* ReAg₂Cl₆ (R3̄), ultrathin sheet, 1 layer: r2SCAN meta-GGA (remark: doubtful: it includes the strain energy of another functional's geometry) formation energy per atom -0.74 eV atom⁻¹